Computed values

At the r2SCAN+rVV10 level, the reaction SiH4(g) + Cl* → SiH3* + HCl(g) (exchange with a surface group; the two bonds swap partners) at a surface Sn atom next to Ge on Cl-covered Ge(001)-2×1 (2.56 nm² cell) shows a d(Si-Sn) of the new bond, product of 2.59 Å.

At the rev-vdW-DF2 level, the reaction NiCp2* → Ni(Cp)* + (Cp)* on Ni/Si-terminated NiSi(111) precovered with 7.8 Ni per nm² (1.54 nm² cell) (remark: this method missed its lab check on clean surfaces' barriers) shows a saddle-point energy with respect to the gaseous reactant of -3.28 eV.